Simulation summary

Formula; Space group; System; Theory; NQCC of ¹¹⁵In [MHz]; Voronoi spin population of the atom [electrons]
bixbyite In2O3; Ia-3; Cr on In's site, charge +1, spin 1, on the In site with 6 O at a mean 2.19 Å, about C2 symmetry, nucleus: In with 6 O at 2.12 to 2.32 Å, 3.82 Å from the atom with the most spin, mean of 2 alike; PBEsol on HSE06 geometries; 204; 0.002